Computed values

Compound  Space group  System  Method  Work function [eV]
Ca3Pd7B2 (calcium palladium boride)  R-3m, no. 166  (0001) facet  r²SCAN  2.66
intermetallic DyTl(110)  Pm-3m, no. 221  -  r²SCAN  3.72
V7Ga  I4/mmm  (114) surface  r²SCAN  4.67
Ho5CuS4  C2/m  (31-2) surface  r²SCAN  2.79
intermetallic V8Cr(100)  I4/mmm, no. 139  -  r²SCAN  3.85
intermetallic Cu4Ag(100)  I4/m, no. 87  -  r²SCAN  4.35
Sc3N2 (scandium nitride)  C2/m, no. 12  (100) facet  r²SCAN  2.59
SrNiGe3 (strontium nickel germanide)  I4mm, no. 107  (100) facet, no spin  r²SCAN  3.77